First-principles data

| Crystal | System | Method | Remark | Result |
|---|---|---|---|---|
| substrate-free HfO2 film with a thickness of 6 cation layers, cut parallel to the (100) plane of the polar Pca21 crystal | polar axis c, 1×2 cell, bare, doped with 1 Ti for Hf per 51 Å² cell, dopants in the second cation layer | r2SCAN+rVV10 | not checked against measurements | dissolution energy of rutile TiO2 with displaced host cations forming monoclinic HfO2 0.002 eV per Ti; change in vacuum-level offset upon doping (face nearer the dopants minus far face) -0.01 eV |
| a free-standing (101) film of 6 cation layers cut from tetragonal (P42/nmc) Hf0.5Zr0.5O2 | indexed on a 3.6 × 3.6 × 5.2 Å cell, Hf and Zr in alternate planes, bare, doped with 1 Ti for Hf per 45 Å² cell, dopants in the middle layers | PBEsol on r2SCAN+rVV10 geometries | not checked against measurements | dissolution energy of rutile TiO2 with displaced host cations forming monoclinic HfO2 0.134 eV per Ti; magnitude of the change in the vacuum-level step ΔE_vac due to doping 0.02 eV |